DFT results

NaHgH<sub>3</sub> [Pm-3m] by DFT (r2SCAN) -> V/N 12.4 Å³ per atom